Computed values

* diamond cubic silicon, gold–aluminum defect pair (Au_Si–Al_Si), M_tot = 2 μ_B at q = 0, M_tot = 1 μ_B at q = -1: DD-r2SCAN + one-dimensional multiphonon theory with HSE06 coupling (remark: the spin is unsure; from an extrapolated curve; other routes probably dominate; such values missed their lab check badly, and real capture can be far faster) direct multiphonon electron capture cross-section at 300 K, charge state 0 2.2e-21 cm², direct NMP hole capture cross section, 300 K, charge state -1 8.6e-19 cm²
* monoclinic HfO2 (P21/c), interstitial Ru, net spin 0 μB at charge 0 and 1 μB at charge -1, in a metastable form at charge -1: HSE06 + one-dimensional multiphonon theory (remark: one charge is never the lowest (negative U); from an extrapolated curve; near or past the s-wave limit, so it only shows fast capture; such values missed their lab check badly, and real capture can be far faster) direct multiphonon electron capture cross-section at 300 K, charge state 0 3.4e-14 cm², direct multiphonon electron capture cross-section at 150 K, charge state 0 4.9e-14 cm², direct multiphonon electron capture cross-section at 450 K, charge state 0 2.8e-14 cm², electron capture coefficient Cn at 300 K by direct multiphonon capture, initial charge state 0 3.2e-07 cm³/s, local Arrhenius activation energy of the electron-capture cross-section σn at about 300 K, trap charge 0 before capture -0.01 eV
* wurtzite gallium nitride, interstitial iridium (Ir_i), M_tot = 1 μ_B at q = 0, M_tot = 0 μ_B at q = -1: r2SCAN + one-dimensional multiphonon theory with HSE06 coupling (remark: from an extrapolated curve; other routes probably dominate; such values missed their lab check badly, and real capture can be far faster) direct NMP hole capture cross section, 300 K, charge state -1 3.8e-22 cm²
* beta-silicon nitride, antimony dopant on a nitrogen site (Sb_N), N site in a shell of 3 Si, mean radius 1.74 Å, charge states +1 and 0 with net moments of 1 μB and 0 μB respectively: HSE06 + one-dimensional multiphonon theory (remark: it has rearranged away from the named sites; one charge is never the lowest (negative U); other routes probably dominate; such values missed their lab check badly, and real capture can be far faster) direct NMP hole capture cross section, 300 K, charge state 0 3.4e-19 cm², direct NMP hole capture cross section, 150 K, charge state 0 3.7e-19 cm², direct NMP hole capture cross section, 450 K, charge state 0 3.9e-19 cm², hole capture coefficient Cp at 300 K by direct multiphonon capture, initial charge state 0 3.9e-12 cm³/s, activation energy of the hole capture cross section near 300 K for charge state 0 0.00 eV
* 4H-SiC (P63mc), S on C's site, on the hexagonal site of C, net spin 0 μB at charge +2 and 1 μB at charge +1: HISS + one-dimensional multiphonon theory with HSE06 coupling (remark: from an extrapolated curve; near or past the s-wave limit, so it only shows fast capture; such values missed their lab check badly, and real capture can be far faster) direct multiphonon electron capture cross-section at 300 K, charge state +2 7.3e-13 cm²
* InGaZnO4 (IGZO) (P2/m), zinc–oxygen divacancy (V_Zn–V_O), ordered cation arrangement, O site bonded to 2 Ga and 2 Zn at 1.99 Å on average, net magnetization 1 μB (q = +1), 0 μB (q = 0): DD-r2SCAN + one-dimensional multiphonon theory with HSE06 coupling (remark: one charge is never the lowest (negative U); the carrier changes its orbital on the way; other routes probably dominate; depends on where the coupling is taken; such values missed their lab check badly, and real capture can be far faster) direct multiphonon electron capture cross-section at 300 K, charge state +1 2.6e-20 cm²